When a neutral Al vacancy (site 2 of 2) in ScGa3Al2N6 [P3m1] (36-atom cell) is calculated with LDA (remark: doubtful: the moment doesn't fit the electron count, so bands are partly filled on this k-mesh), the net spin moment of the cell is 2.896 μB and the largest spin moment on one atom is 0.491 μB. When a neutral hydrogen vacancy (3-fold site) in tetragonal LiScCoH5 (lithium scandium cobalt hydride) [P4/nmm] (32-site supercell) is calculated with revPBE (remark: doubtful: the moment doesn't fit the electron count, so bands are partly filled on this k-mesh), the net spin moment of the cell is 0.777 μB and the largest spin moment on one atom is 0.273 μB. We ran LDA on a neutral Al-on-P antisite in InAl3PAs3 [Pm] (32-atom cell) (remark: doubtful: the moment doesn't fit the electron count, so bands are partly filled on this k-mesh) and found that its net spin moment of the cell is 1.877 μB and its largest spin moment on one atom is 0.589 μB. We ran PBE on an antimony-on-zinc substitution (site 1 of 3) in monoclinic Zn3CdSe3Te [Cm] (8.33% Sb substitution) (remark: doubtful) and found that its net spin moment of the cell is 0.407 μB and its largest spin moment on one atom is 0.103 μB.